First-principles data

Q: What does r²SCAN+rVV10 give for lithium manganese chromium sulfide (Li3Mn2Cr3S8) [P-3m1]?
A: The volume is 16 Å³ per atom.

Q: What does r²SCAN give for gold niobium sulfide (AuNbS2) [P-6m2]?
A: The volume is 19 Å³ per atom.

Q: What does r²SCAN+rVV10 give for NaV2HSe2 [C2/m]?
A: The volume is 18 Å³ per atom.

Q: What does r²SCAN give for FePtO4 [P2/c]?
A: The volume is 10 Å³ per atom.